Computed values

wurtzite AlN (space group P63mc), Li on Al's site next to Ti on Al's site, charge 0, spin 1/2, about Cs symmetry, nucleus: N with 3 Al at 1.89 Å and 1 Li at 2.34 Å, with the most spin | PBEsol on HSE06 geometries | isotropic part of the nitrogen-14 hyperfine tensor: 13.5 MHz | ¹⁴N anisotropic hyperfine constant b (A∥ = a + 2b): 25.3 MHz | CQ(¹⁴N): 3.87 MHz | ∫(ρ↑ − ρ↓) dV over the atom's Voronoi cell: 0.546 electrons